## orthorhombic In4B3P7 (Imm2)
PBEsol results
reciprocal of the direction-averaged inverse hole effective mass: 0.183 m_0

## tetragonal Cs2MnF2Cl4 (I4/mmm)
r²SCAN results
remark: doubtful
reciprocal of the direction-averaged inverse hole effective mass: 1.525 m_0

## PTlF6 (R-3)
PBEsol results
reciprocal of the direction-averaged inverse hole effective mass: 4.016 m_0

## orthorhombic Pb2SiS4 (Ama2)
AM05 results
reciprocal of the direction-averaged inverse hole effective mass: 0.871 m_0

## triclinic InPS2Se2 (P1)
rev-vdW-DF2 results
remark: doubtful
reciprocal of the direction-averaged inverse hole effective mass: 0.754 m_0

## rhombohedral Hf3Si3N8 (R3), (0001) plane strained biaxially by +4.5%
MS2 results
remark: doubtful
reciprocal of the direction-averaged inverse hole effective mass: 2.260 m_0

## monoclinic SnTeS4 (P2/m), +3% [100]/[010] shear strain
HSE06+D3 results
remark: doubtful
reciprocal of the direction-averaged inverse hole effective mass: 0.648 m_0

## BeZn2Se2Te (P3m1), +1.5% biaxial strain in the (10-10) plane
GLLB-SC results
reciprocal of the direction-averaged inverse hole effective mass: 0.322 m_0